DFT results

DFT-r2SCAN predicts that Mn2Ru in P63/mmc has a plasma energy ħω_p of 2.13 eV, a Fermi velocity v_F (rms) of 1.66 ×10⁵ m/s, a product of resistivity and mean free path of 20.0 ×10⁻¹⁶ Ω m², a minimum plasma energy ħω_p of 1.66 eV, a maximum plasma frequency of 2.33 eV and a resistivity scaling figure of merit ρλ for the best axis of 16.9 ×10⁻¹⁶ Ω m².

DFT-r2SCAN predicts that Y3GeS2 in P-3m1 has a DOS at the Fermi level of 0.29 per eV per atom.

r²SCAN with spin–orbit coupling predicts that CsRbSnTeS2 in C2/m has a spin-orbit-induced spin splitting in the valence band of 0.00 meV, an α (VB spin splitting) of 0.00 eV Å, a conduction-band spin splitting of 0.00 meV and a spin-splitting parameter α of the conduction band of 0.00 eV Å.

r²SCAN+rVV10 gives GaBi (gallium bismide) in P4/nmm a DOS at the Fermi level of 0.31 per eV per atom.

DFT-r2SCAN predicts that ScAgGe in Pnma has a mean Bader effective charge Q_B of Sc of 1.57 e, a mean Bader effective charge Q_B of Ag of -0.44 e and a mean Bader effective charge Q_B of Ge of -1.14 e.

DFT-r2SCAN predicts that Ho2Au in Pnma has a DOS at the Fermi level of 0.83 per eV per atom.

r²SCAN+rVV10 predicts that Cs3Hg2CdCl9 in P-3m1 has an enthalpy of formation of -1.62 eV per atom.

r²SCAN+rVV10 predicts that C7H8BrCuNO in P-1 has an abs(C_Q) for Cu of 24.7 MHz, a highest ν_NQR(Cu) of 12.5 MHz, an O-site V_zz of -14.3 ×10²¹ V/m², an electric field gradient asymmetry η at the oxygen nucleus of 0.81, an abs(C_Q) for O of 8.83 MHz and a highest ν_NQR(O) of 2.41 MHz.

DFT-r2SCAN gives FeCoZnGe in I-4m2 a plasma energy ħω_p of 2.72 eV, a Fermi velocity v_F (rms) of 3.00 ×10⁵ m/s, a product of resistivity and mean free path of 22.7 ×10⁻¹⁶ Ω m², a minimum plasma energy ħω_p of 2.70 eV, a maximum plasma frequency of 2.73 eV and a resistivity scaling figure of merit ρλ for the best axis of 20.7 ×10⁻¹⁶ Ω m².

DFT-r2SCAN predicts that PtGaSb in F-43m has a volume of 20.4 Å³/atom.

DFT-r2SCAN predicts that Ba4Sn2O in P21/m has a Ba 5p orbital occupancy per atom of 5.9, a centre of gravity of the occupied Ba 5p states with respect to the Fermi energy of -14.26 eV, a Sn 5s orbital occupancy per atom of 1.7, a centre of gravity of the occupied Sn 5s states with respect to the Fermi energy of -6.77 eV, a Sn 5p orbital occupancy per atom of 3.8 and a centre of gravity of the occupied Sn 5p states with respect to the Fermi energy of -1.34 eV.

DFT-r2SCAN predicts that MnFeN2 in I-42d has a real part of the dielectric function at 633 nm of 6.6 and an ε_2 at 633 nm of 14.